Computed values

(100) orthorhombic AgCs3F4 surface (space group No. 71), 4.0 Å film by hybrid DFT (HSE06) => IP 4.36 eV